Simulation summary

formula & space group & case & method & remark & result \\
\hline
tetragonal GaPO$_4$ & I$\bar{4}$ & - & r²SCAN & - & single-crystal elastic constant C33 58.24 GPa; single-crystal elastic constant C44 20.38 GPa; Poisson's ratio (Hill) 0.196; isotropic aggregate V$_P$ 4.147 km s⁻¹; speed of sound (shear waves, polycrystal) 2.550 km s⁻¹; Debye temperature (elastic) 340.6 K \\
rhombohedral LiBiF$_6$ & R$\bar{3}$ & - & PBE0@PBE & - & calculated bandgap 5.82 eV \\
rhombohedral ordered AlP$_{0.5}$As$_{0.5}$ & R3m & +3% uniaxial strain along [0001], other dimensions held & GGA-PBE & without LO-TO splitting & maximum zone-center phonon frequency (no LO-TO splitting) 390 cm⁻¹ \\
trigonal TaGeSi & P3$_2$12 & - & PET-OMat-S (machine-learned potential) & - & V/N 15.6 Å^3/atom \\